{"compound": "monoclinic ScInO3 (scandium indium oxide)", "space_group": "C2/m, #12", "system": "(100)-oriented surface, t_film = 17.3 Å", "method": "CHGNet 0.3.0+D3(BJ) (machine-learned potential)", "surface energy [J/m²]": 1.03}
{"compound": "ZrTiN2", "space_group": "P4/mmm", "system": "(110) surface, 6.7 Å film", "method": "PET-OMAD-S (machine-learned potential)", "surface energy [J/m²]": 1.30}